Calculated properties

[r2SCAN] added bromine atom in amorphous TiSi, mean over cells, at the most stable site (remark: a most stable site has a host atom moved to another place, and a lower one may have been missed; a learned potential made the glass): shortest Br–host distance = 2.53 Å, bromine coordination number = 6